Pd3In2S2 (space group R-3m); r²SCAN+rVV10; density of states within about 0.4 eV of the Fermi level 0.406 states/eV per atom
trigonal Ta5Nb5C2N3 (space group P3m1, No. 156), tungsten incorporated on the tantalum sublattice (site 1 of 5), dopant: W, 6.67%; DFT-PBEsol; density of states within about 0.4 eV of the Fermi level 0.388 states/eV per atom
rhombohedral Mg4PdZn2 (space group R-3m, No. 166), indium incorporated on the magnesium sublattice (7-fold site), on 1 of 16 sublattice sites; DFT-PBEsol; density of states within about 0.4 eV of the Fermi level 0.331 states/eV per atom
NiPd7Cu2 (space group Amm2); DFT (r2SCAN); density of states within about 0.4 eV of the Fermi level 1.028 states/eV per atom; spin polarisation near the Fermi level -37.63 %; largest spin moment on one atom 1.116 μB